When a surface Si atom (bonded to H, Si and 2 Ge; 0.5 Å below the adsorbate-free surface's top heavy atom) beside reacted AsH3 (split into AsH2 (on Si) and H (on Si)) on bare Si0.5Ge0.5(100) in the p(2×2) buckled-dimer reconstruction (surface coverage 0.82 nm⁻²) is calculated with PBEsol ΔSCF on r2SCAN+rVV10 geometries (remark: its lab check passed, but had no case like this; one random arrangement of the alloy; other products may be lower), the Si 2p3/2 BE (vs. E_vac of the adsorbate-free surface, one-point calibration to experiment) is 104.37 eV and the binding energy offset of the silicon 2p3/2 photoemission peak from the substrate's own peak is 0.08 eV.
When F⁻-induced Si–N bond scission in Si(NH2)2(OH)-NHSiH3 (a cluster representing silicon nitride) in water (1 extra explicit H2O, 1 M etchant, associative mechanism) is calculated with B3LYP-D4/C-PCM (remark: this method missed its lab check; with so few waters the barrier may be far off; ωB97M-V's Si-N barriers are far below those from measured etch rates), the ΔG(lower → upper point) at T = 25 °C using the barrier-determining pair from ωB97M-V is 71.5 kJ/mol.
When Hf on Al's site next to a vacancy of Al in α-Al2O3 (R-3c) (charge -3, spin 1/2, about C1 symmetry, nucleus: Al with 6 O at 1.86 to 1.95 Å, part of the defect, 3.58 Å from the atom with the most spin) is calculated with r2SCAN on HSE06 geometries, the atomic spin population (Voronoi partitioning) is 0.001 electrons.
We ran r2SCAN-D4/SMD//B3LYP-D4 with no outer waters on the aqueous equilibrium [Ga(C6H4O2)2(H2O)]⁻ + C6H4O2²⁻ ⇌ [Ga(C6H4O2)3]³⁻ + H2O (ligand, in any protonation state: catecholate) (remark: the same calculation in ωB97M-V/SMD missed its lab check; the method's mean absolute error on like measurements is 10.1 log units) and found that its log10 of the stability constant at 25 °C is 20.9.